hexagonal AlN(10-10) covered by trigonal HfS2(0001), coincidence cell 3 by r²SCAN+rVV10 with HSE06 band edges → valence band offset Ev(film) − Ev(substrate) -0.0926 eV, conduction band offset Ec(film) − Ec(substrate) -3.89 eV
tetragonal BaZrN2(001) covered by tetragonal LaCuOS(001) by r²SCAN+rVV10 with HSE06 band edges → valence band offset Ev(film) − Ev(substrate) -0.0678 eV, conduction band offset Ec(film) − Ec(substrate) 0.805 eV
Pca21 CoAsS(010) on F-43m AlAs(110), fit 2 by r²SCAN+rVV10 with HSE06 band edges → valence band offset Ev(film) − Ev(substrate) -0.145 eV, conduction band offset Ec(film) − Ec(substrate) -0.341 eV
tetragonal AgTcO4(001) covered by anosovite-type Ta3N5(110) by r²SCAN+rVV10 with HSE06 band edges → valence band offset Ev(film) − Ev(substrate) 1.87 eV, conduction band offset Ec(film) − Ec(substrate) 1.59 eV
tetragonal AlInAs2(001) [zincblende (100)] covered by tetragonal SmSF(001) by r²SCAN+rVV10 with HSE06 band edges (remark: 4f levels left out) → valence band offset Ev(film) − Ev(substrate) -1.99 eV, conduction band offset Ec(film) − Ec(substrate) -1.35 eV
orthorhombic NaAlF4(010) covered by rhombohedral Bi2Te2S(0001) by r²SCAN+rVV10 with HSE06 band edges → valence band offset Ev(film) − Ev(substrate) 4.50 eV, conduction band offset Ec(film) − Ec(substrate) -4.56 eV
hexagonal Ba4Ta2O9(0001) covered by cubic SiGe(110) by r²SCAN+rVV10 with HSE06 band edges → valence band offset Ev(film) − Ev(substrate) 3.16 eV, conduction band offset Ec(film) − Ec(substrate) -1.43 eV
rhombohedral Bi2Se3(0001) covered by rhombohedral RbTmS2(0001) by r²SCAN+rVV10 with HSE06 band edges (remark: 4f levels left out) → valence band offset Ev(film) − Ev(substrate) 0.864 eV, conduction band offset Ec(film) − Ec(substrate) 3.83 eV
spinel MgSc2S4(110) covered by antifluorite Na2O(110) by r²SCAN+rVV10 with HSE06 band edges → valence band offset Ev(film) − Ev(substrate) 1.60 eV, conduction band offset Ec(film) − Ec(substrate) 2.59 eV
SiC(110) (F-43m) covered by cubic LuNiSb(110) by r²SCAN+rVV10 with HSE06 band edges → valence band offset Ev(film) − Ev(substrate) 1.68 eV, conduction band offset Ec(film) − Ec(substrate) -0.196 eV
I4/mmm Bi2O2Se(112) on P-4m2 AlGaAs2(100) [zincblende (110)], fit 2 by r²SCAN+rVV10 with HSE06 band edges → valence band offset Ev(film) − Ev(substrate) -1.00 eV, conduction band offset Ec(film) − Ec(substrate) -1.80 eV
zircon-type YVO4(110) covered by orthorhombic AlGaN2(110) [wurtzite (10-10)], coincidence cell 2 by r²SCAN+rVV10 with HSE06 band edges → valence band offset Ev(film) − Ev(substrate) 2.40 eV, conduction band offset Ec(film) − Ec(substrate) 2.33 eV